Computed values

Formula, Symmetry, Functional, Computed direct gap Eg^dir [eV]
BaMnVF6, R3, PBE, 1.29